Formula; Space group; System; Method; Remark; Result
pair of neutral Cu and Rh atoms in vacuum; -; lowest electronic state found, relative to the separate atoms; scalar-relativistic Hartree-Fock; not checked against measurements; "interaction energy (0.7 Å apart) 577.0 eV; interaction energy (0.8 Å apart) 336.8 eV; interaction energy (0.9 Å apart) 206.5 eV; interaction energy (1 Å apart) 130.0 eV; interaction energy (1.1 Å apart) 82.13 eV; interaction energy (1.2 Å apart) 52.58 eV"
TiSi2; Fddd; dissolved Ni, rich limits set by the pure elements or spontaneous vacancies, ignoring other compounds; RPBE on r2SCAN geometries; not checked against measurements; "equilibrium activation energy of diffusion as an interstitial, from its most stable site (Ti-rich) 2.02 eV; equilibrium activation energy of diffusion as an interstitial, from its most stable site (Si-rich) 1.82 eV"
silicon nitride wet-etch step in which aqueous H3O⁺ breaks the Si-N bond of the model cluster Si(NH2)F2-NHSiH3 by acid hydrolysis; -; 3 further explicit waters, etchant at 1 mol/L, associative path; DLPNO-CCSD(T)/CBS//B3LYP-D4 plus ωB97M-V/SMD solvation; this method missed its lab check; "Gibbs energy of the fourth transition state relative to the separated reactants (Si-O forms, 25 °C) -17.1 kJ/mol; Gibbs energy of the fourth intermediate relative to the separated reactants (adduct, 25 °C) -41.5 kJ/mol; Gibbs energy of the fifth transition state relative to the separated reactants (Si-N breaks and H transfer, 25 °C) 2.6 kJ/mol; Gibbs energy of the product complex relative to the separated reactants (25 °C) -75.7 kJ/mol"
amorphous InGaZnO4 (cooled at 3 K/ps); -; "Ga atom (bonded to 4 O; 2.89 Å from the defect) at an O vacancy holding one H (charge -1; as H on metal; the missing O was bonded to 3 In; nearest metals In at 1.6 Å, In at 2.1 Å, In at 2.2 Å, Ga at 2.9 Å and Ga at 3.5 Å)"; LAK on r2SCAN geometries; "such values missed their lab check; a learned potential made the glass; metals trap two of the electrons, and in HSE06 such forms are almost never as stable as charge +1"; quadrupole coupling C_Q of ⁷¹Ga 10.0 MHz
gas-phase ion-pair formation e⁻ + Se(NEtMe)(OH) → Se(OH)⁻ + NEtMe⁺ (rearranged) + e⁻; -; -; PBE0-D3(BJ)//ωB97X-D3(BJ); not checked against measurements; thermochemical threshold energy at 0 K 5.77 eV
4H-SiC; -; carbon-site manganese, polytype 4H, k site, charge state +2, 3 unpaired e⁻, off-site Mn_i-V_C-like configuration, carrier scattering excluded, N_def = 1E20/cm³; r2SCAN + T-matrix and Boltzmann transport; "this method missed its lab check on dopants that give free carriers; the defect's scattering is probably a little low; leaves out scattering by the defect's spin or reorientation"; "lattice thermal conductivity at 300 K (perpendicular to c) 147 W/(m K); lattice thermal conductivity at 300 K (along c) 136 W/(m K)"
hydroxylated α-Al2O3(0001), with 15.3 bridging OH per nm²; -; "Hf atom (in ClHf; bonded to Cl, and to 3 O of the surface) of the adsorbed product of the step O-H* + (O)2HfCl2* → (O)3HfCl* + HCl (earlier: HfCl4 binds at O-H and loses Cl as HCl, then the grafted group loses Cl as HCl to another O-H), coverage 0.73 per nm²"; r2SCAN on r2SCAN+rVV10 geometries; the product may have lower forms; "Bader charge of Hf (ground state) 2.49 e; Bader charge of Hf (with the core hole, counting its charge) 2.63 e; adsorbate's gain of Bader electrons with the core hole (which overstates the charge transfer) 0.65"
pair of neutral Zn and Au atoms in vacuum; -; lowest electronic state found, spin-unrestricted; scalar-relativistic r2SCAN; -; "net number of unpaired spins (0.8 Å apart) 1; net number of unpaired spins (0.9 Å apart) 1; net number of unpaired spins (1 Å apart) 1; net number of unpaired spins (1.1 Å apart) 1; net number of unpaired spins (1.2 Å apart) 1; net number of unpaired spins (1.3 Å apart) 1"
amorphous Si3N4 with 4.3 NH2 and 4.3 NH per nm²; -; diethyl sulfide adsorbed, 1.16 nm² cell, gas at 10 Pa; transition-state theory on optB88-vdW//r2SCAN+rVV10; "not checked against measurements; one patch of a glass that a learned potential made; the slab has a lower form"; log10 of the equilibrium fractional coverage by the intact molecule, ignoring reactions (250 °C) -5.6
α-quartz SiO2; -; carbon at the silicon position neighboring nitrogen at the oxygen position (CSi–NO), charge 0, spin 1/2, about C1 symmetry, nucleus: Si with 4 O at 1.61 to 1.64 Å, 3.62 Å from the atom with the most spin; PBEsol on HSE06 geometries; -; net spin on the atom (in its Voronoi cell) 0.003 electrons
the gas-phase dissociative ionization e⁻ + Cu(NMe2) → Cu⁺ + NMe2 + 2 e⁻; -; -; r2SCAN-D4//ωB97X-D3(BJ); not checked against measurements; thermochemical threshold energy at 0 K 10.17 eV
clean Mo(110); -; "reaction MoCl5 → MoCl4* + Cl* at a full inhibitor layer of acetone (bound by acetone → C3H5O* + ½ H2; 4.6 per nm²), less one molecule per cell,, 1.54 nm² cell"; r2SCAN+rVV10; "not checked against measurements; other bonds change too; the inhibitors move aside, over an unknown barrier"; reaction energy (from the separated reactants to the adsorbed products) -4.22 eV
titanium-doped Hf0.5Zr0.5O2 in the polar Pca2_1 phase, Ti on 6.25% of cation sites; -; stress-free, one quasi-random Hf15Zr15Ti2O64 cell, single domain, axis 1 the long one and 3 along the polarization as counted from fluorite; r2SCAN+rVV10; not checked against measurements; "elastic constant C11 348 GPa; elastic constant C22 391 GPa; elastic constant C33 381 GPa; elastic constant C23 120 GPa; elastic constant C13 92 GPa; elastic constant C12 128 GPa"
diamond cubic Si; Fd-3m; interstitial W, in the lowest form on its migration path; GGA-PBEsol; the same calculation in r2SCAN missed its lab check; "relaxation volume (charge +1, Fermi level at the valence band top) 3.0 Å³; relaxation volume (charge +1, Fermi level at the conduction band bottom) 0.0 Å³"
a free-standing (100) film of 2 cation layers cut from polar orthorhombic (Pca21) Hf0.5Zr0.5O2; -; polar axis c, Hf and Zr in alternate planes, in-plane lattice relaxed, with areas as cut, bare, faces named by its polarization as cut; r2SCAN+rVV10; "not checked against measurements; the film left that phase as it relaxed, and what it became depends on the search"; "mean bond length of O bound to 2 cations (at the polarization's negative face) 1.95 Å; mean Bader charge of O bound to 2 cations (at the polarization's negative face) -1.22 e; mean bond length of O bound to 4 cations (at the polarization's negative face) 2.22 Å; mean Bader charge of O bound to 4 cations (at the polarization's negative face) -1.38 e"
2H-MoS2 (P63/mmc) with Nb on 12.5% of the Mo sites (2.3×10²¹ cm⁻³); -; bulk layered crystal, periodic array of neutral dopants, at the undoped r2SCAN+rVV10 lattice, no spin-orbit coupling; TASK on r2SCAN+rVV10 geometries; not checked against measurements; dopant scattering potential for holes (rms matrix element times cell volume, between states 1.14 Å⁻¹ apart and 0.90 eV from the band edge) 69 eV Å³